Calculated properties

the MgAl₂S₄/ZrNI vdW heterojunction was studied in HSE06 with r2SCAN's spin-orbit shift, where its calculated Eg(bottom layer) equals 1.17 eV and its calculated Eg(top layer) equals 3.02 eV.
ZrSe2 on GaTe was studied in HSE06 with r2SCAN's spin-orbit shift, where its calculated Eg(bottom layer) equals 2.11 eV and its calculated Eg(top layer) equals 1.08 eV.
the MoₓW₁₋ₓSe₂ (x = 0.25)/Bi₂Se₃ vdW heterojunction was studied in HSE06 with r2SCAN's spin-orbit shift (remark: unreliable, as it has next to no gap), where its calculated Eg(bottom layer) equals 0.915 eV and its calculated Eg(top layer) equals 1.74 eV.
the WSTe/HfSe₂ vdW heterojunction was studied in HSE06 with r2SCAN's spin-orbit shift (remark: unreliable, as it has next to no gap), where its calculated Eg(bottom layer) equals 1.13 eV and its calculated Eg(top layer) equals 1.65 eV.
Within HSE06 with r2SCAN's spin-orbit shift, HfS3 on SnSe2 is found to have a calculated Eg(bottom layer) of 1.45 eV and a calculated Eg(top layer) of 1.94 eV.
Within HSE06 with r2SCAN's spin-orbit shift, the ZrSeS/HfSeS vdW heterojunction is found to have a calculated Eg(bottom layer) of 1.41 eV and a calculated Eg(top layer) of 1.38 eV.
Within HSE06 with r2SCAN's spin-orbit shift, the HfNBr/SnSb₂Te₄ vdW heterojunction is found to have a calculated Eg(bottom layer) of 0.585 eV and a calculated Eg(top layer) of 2.97 eV.
Within HSE06 with r2SCAN's spin-orbit shift, the WS₂/SnSe₂ vdW heterojunction is found to have a calculated Eg(bottom layer) of 1.45 eV and a calculated Eg(top layer) of 2.04 eV.